When KO3Ru in No. 11 is calculated with DFT (r2SCAN), the K-site bond length averaged over the 4 nearest neighbours is 2.709 Å.